crystal, case, method, remark, ¹⁷O quadrupole coupling constant (C_Q) [MHz], asymmetry η_Q of the quadrupole coupling tensor
amorphous InGaZnO4, "O atom (bonded to 4 Zn; 2.56 Å from the defect) at an O vacancy (charge +2; the missing O was bonded to 1 In, 1 Ga and 2 Zn; nearest metals Zn at 1.9 Å, Ga at 2.1 Å, Zn at 2.5 Å, In at 3.0 Å and Ga at 3.1 Å)", r²SCAN, "such values missed their lab check; a learned potential made the glass; the sign means little, as η is near 1", -2.06, 0.98